DFT results

PBEsol gives Fe3Al2Ge in #164 (remark: without LO-TO splitting) a highest optical phonon frequency at Γ of 384 cm⁻¹. PET-OMat-S (machine-learned potential) gives ordered Hf0.6Ti0.4O2 in #166 (remark: without LO-TO splitting) a highest optical phonon frequency at Γ of 635 cm⁻¹. HSE06 predicts that MoCr3Al2C2 in P3m1 (remark: without LO-TO splitting) has a highest optical phonon frequency at Γ of 733 cm⁻¹. PBEsol gives Ti6Y2N in #164 (remark: without LO-TO splitting) a highest optical phonon frequency at Γ of 591 cm⁻¹. MACE-MPA-0 (machine-learned potential) gives TiCr2Pt9 in #123 (remark: without LO-TO splitting) a highest optical phonon frequency at Γ of 210 cm⁻¹. PET-MAD-S 1.6 (machine-learned potential) predicts that Fr2KInCl6 in #225 (remark: without LO-TO splitting) has a highest optical phonon frequency at Γ of 285 cm⁻¹. PET-OMat-S+D3(BJ) (machine-learned potential) gives C2H6Zn in #14 (at 6 GPa) (remark: without LO-TO splitting) a highest optical phonon frequency at Γ of 3117 cm⁻¹. PET-OMat-S (machine-learned potential) predicts that TlCoF6 in R-3 (remark: without LO-TO splitting) has a highest optical phonon frequency at Γ of 487 cm⁻¹.